## (010)-oriented orthorhombic PtPdSi₂ surface (Pmn2₁), 16.6 Å thick film
DFT (r2SCAN) results
E_vac − EF: 4.95 eV

## ZrSnS4 (P2/m), sheet, 3 layers
r2SCANh results
electron affinity χ: 6.25 eV